PBEsol + harmonic transition-state theory on rescaled r²SCAN geometries and vibrations gives diffusion of interstitial carbon in tantalum nitride (Ta₅N₆) (P6₃/mcm) (C on the N site with that N atom displaced, fastest direction, in the (001) plane, 1 bar each of CH₄ and H₂, dilute limit, no compound formation) (remark: not checked against measurements; the real crystal is probably full of vacancies, unlike this ideal one) a log10 of the permeability in atoms/(m s) (100 °C) of -81.9, a log10 of the permeability in atoms/(m s) (400 °C) of -32.7 and a log10 of the permeability in atoms/(m s) (800 °C) of -9.7.
RPBE + harmonic transition-state theory on rescaled r²SCAN geometries and vibrations predicts that F migration by the interstitial mechanism in Os (P63/mmc) (in the fastest direction, along [001], under 1 bar each of HF and H2, as if the solution stayed dilute and no compound formed) (remark: not checked against measurements; reaching this path from the most stable site may cost more) has a log10 of the permeability in atoms/(m s) (100 °C) of -103.9, a log10 of the permeability in atoms/(m s) (400 °C) of -49.7 and a log10 of the permeability in atoms/(m s) (800 °C) of -24.4.
r²SCAN+rVV10 + harmonic transition-state theory on rescaled r²SCAN geometries and vibrations gives diffusion of interstitial fluorine in tungsten nitride (WN) (Pm3̄m) (lowest-energy state has F occupying a N site with that N displaced, partial pressures of HF and H₂ both 1 bar, assuming dilute solution and no compound) (remark: not checked against measurements; the lowest interstitial has a host atom off its site, which may take a high barrier to reach; in the undisturbed crystal it would dissolve less, bind to vacancies much more strongly and perhaps move faster; a lower path may have been missed; reaching this path from the most stable site may cost more) a log10 of the permeability in atoms/(m s) (800 °C) of -11.2.
r²SCAN+rVV10 + harmonic transition-state theory on rescaled r²SCAN geometries and vibrations gives diffusion of interstitial bromine in molybdenum nitride (MoN) (Pnma) (Br on the N site with that atom kicked out in the ground state, along the fastest diffusion direction, [010], HBr and H₂ at 1 bar each, assuming a dilute solution and no compound formation) (remark: not checked against measurements; the defect's cell may have distorted, which slightly raises its energy; the small cell strains the interstitial, raising its energy; the small cell strains the saddle, raising its energy; the barrier along one axis is at rougher settings; one hop wasn't confirmed by a DFT saddle, so a barrier may be higher; a lower path may have been missed) a log10 of the permeability in atoms/(m s) (100 °C) of -163.9, a log10 of the permeability in atoms/(m s) (400 °C) of -83.7 and a log10 of the permeability in atoms/(m s) (800 °C) of -46.4.
RPBE + harmonic transition-state theory predicts that diffusion of interstitial sulfur in Co (Fm3̄m) (ferromagnetic, H₂S and H₂ partial pressures of 1 bar each, assuming a dilute solution and no compound formation) (remark: not checked against measurements) has a log10 of the permeability in atoms/(m s) (100 °C) of -26.0, a log10 of the permeability in atoms/(m s) (400 °C) of -5.3 and a log10 of the permeability in atoms/(m s) (800 °C) of 4.4.
RPBE + harmonic transition-state theory on rescaled r²SCAN geometries and vibrations predicts that B migration by the interstitial mechanism in V2N (P-31m) (in the fastest direction, within the (001) plane, under 1 bar each of B2H6 and H2, as if the solution stayed dilute and no compound formed) (remark: not checked against measurements; the lowest interstitial has a host atom off its site, which may take a high barrier to reach; in the undisturbed crystal it would dissolve less, bind to vacancies more strongly and perhaps move faster; one saddle of the network is mostly a move of host atoms, with an assumed prefactor) has a log10 of the permeability in atoms/(m s) (100 °C) of -11.8.
PBEsol + harmonic transition-state theory on rescaled r²SCAN geometries and vibrations gives diffusion of interstitial bromine in nickel silicide (NiSi) (Pnma) (parallel to [010], the direction of highest diffusivity, in Br₂ gas at 1 bar, treated as a dilute solid solution with no compound phases, at equilibrium Br replaces one Si and pushes it off its site) (remark: not checked against measurements; the small cell strains the interstitial, raising its energy; the small cell strains the saddle, raising its energy; one saddle of the network is mostly a move of host atoms, with an assumed prefactor; reaching this path from the most stable site may cost more) a log10 of the permeability in atoms/(m s) (100 °C) of -80.4, a log10 of the permeability in atoms/(m s) (400 °C) of -36.8 and a log10 of the permeability in atoms/(m s) (800 °C) of -16.6.
r²SCAN+rVV10 + harmonic transition-state theory on rescaled r²SCAN geometries and vibrations predicts that diffusion of interstitial bromine in tantalum nitride (Ta₂N) (P3̄1m) (along the fastest axis, which lies in the (001) plane, Br₂ pressure of 1 bar, dilute-solution approximation, ignoring compound phases) (remark: not checked against measurements; the lowest interstitial has a host atom off its site, which may take a high barrier to reach; in the undisturbed crystal it would dissolve less, bind to vacancies more strongly and perhaps move faster; the small cell strains the interstitial, raising its energy; the small cell strains the saddle, raising its energy; reaching this path from the most stable site may cost more) has a log10 of the permeability in atoms/(m s) (100 °C) of -93.2, a log10 of the permeability in atoms/(m s) (400 °C) of -44.4 and a log10 of the permeability in atoms/(m s) (800 °C) of -21.7.
RPBE + harmonic transition-state theory on rescaled r²SCAN geometries and vibrations gives diffusion of interstitial oxygen in Ti₂CN (I4₁/amd) (parallel to [001], the direction of highest diffusivity, in O₂ gas at 1 bar, treated as a dilute solid solution with no compound phases, at equilibrium O replaces one N and pushes it off its site) (remark: not checked against measurements; the lowest interstitial has a host atom off its site, which may take a high barrier to reach; in the undisturbed crystal it would dissolve less, bind to vacancies much more strongly and perhaps move faster; reaching this path from the most stable site may cost more) a log10 of the permeability in atoms/(m s) (100 °C) of -20.9, a log10 of the permeability in atoms/(m s) (400 °C) of -3.8 and a log10 of the permeability in atoms/(m s) (800 °C) of 4.1.
PBEsol + harmonic transition-state theory on rescaled r²SCAN geometries and vibrations gives diffusion of interstitial bromine in Ru₂Al₃ intermetallic (I4/mmm) (along the fastest axis, parallel to the (001) plane, HBr and H₂ partial pressures of 1 bar each, dilute-solution approximation, compound formation neglected) (remark: not checked against measurements; the small cell strains the interstitial, raising its energy; the small cell strains the saddle, raising its energy; reaching this path from the most stable site may cost more) a log10 of the permeability in atoms/(m s) (100 °C) of -95.3, a log10 of the permeability in atoms/(m s) (400 °C) of -45.4 and a log10 of the permeability in atoms/(m s) (800 °C) of -22.2.
PBEsol + harmonic transition-state theory on rescaled r²SCAN geometries and vibrations predicts that diffusion of interstitial phosphorus in tungsten silicide (WSi₂) (I4/mmm) (kick-out path with P replacing lattice Si, fastest axis [001], PH₃ and H₂ partial pressures of 1 bar each, dilute limit, compound formation neglected) (remark: not checked against measurements; reaching this path from the most stable site may cost more) has a log10 of the permeability in atoms/(m s) (100 °C) of -75.0, a log10 of the permeability in atoms/(m s) (400 °C) of -31.0 and a log10 of the permeability in atoms/(m s) (800 °C) of -10.5.
r²SCAN + harmonic transition-state theory predicts that I migration by the interstitial mechanism in PtAl2 (Fm-3m) (at rest I takes a site of Pt and pushes that atom out, under 1 bar each of HI and H2, as if the solution stayed dilute and no compound formed) (remark: not checked against measurements; the lowest interstitial has a host atom off its site, which may take a high barrier to reach; in the undisturbed crystal it would dissolve less, bind to vacancies much more strongly and perhaps move faster) has a log10 of the permeability in atoms/(m s) (100 °C) of -49.9, a log10 of the permeability in atoms/(m s) (400 °C) of -19.6 and a log10 of the permeability in atoms/(m s) (800 °C) of -5.6.
r²SCAN+rVV10 + harmonic transition-state theory on rescaled r²SCAN geometries and vibrations gives diffusion of interstitial argon in molybdenum silicide (Mo₃Si) (Pm3̄n) (at 1 bar Ar, assuming a dilute solution and no compound formation) (remark: not checked against measurements; the small cell strains the interstitial, raising its energy) a log10 of the permeability in atoms/(m s) (100 °C) of -176.0, a log10 of the permeability in atoms/(m s) (400 °C) of -90.9 and a log10 of the permeability in atoms/(m s) (800 °C) of -51.4.
RPBE + harmonic transition-state theory on rescaled r²SCAN geometries and vibrations predicts that diffusion of interstitial sulfur in titanium silicide (TiSi) (Pnma) (along the [010] axis of most rapid transport, exposed to H₂S and H₂ at 1 bar each, treated as a dilute solid solution with no compound precipitation) (remark: not checked against measurements) has a log10 of the permeability in atoms/(m s) (100 °C) of -42.8, a log10 of the permeability in atoms/(m s) (400 °C) of -15.1 and a log10 of the permeability in atoms/(m s) (800 °C) of -2.1.
r²SCAN + harmonic transition-state theory gives diffusion of interstitial nitrogen in Ag (Fm3̄m) (p(NH₃) = p(H₂) = 1 bar, assuming a dilute solution and no compound formation) (remark: this method missed its lab check on diffusivities) a log10 of the permeability in atoms/(m s) (100 °C) of -36.4, a log10 of the permeability in atoms/(m s) (400 °C) of -9.4 and a log10 of the permeability in atoms/(m s) (800 °C) of 3.3.
RPBE + harmonic transition-state theory on rescaled r²SCAN geometries and vibrations predicts that diffusion of interstitial sulfur in nickel silicide (Ni₃Si) (Pm3̄m) (S₂ pressure of 1 bar, dilute limit assumed, compound phases excluded) (remark: not checked against measurements; the small cell strains the interstitial, raising its energy; the small cell strains the saddle, raising its energy; one hop wasn't confirmed by a DFT saddle, so a barrier may be higher) has a log10 of the permeability in atoms/(m s) (100 °C) of -32.8, a log10 of the permeability in atoms/(m s) (400 °C) of -10.4 and a log10 of the permeability in atoms/(m s) (800 °C) of 0.0.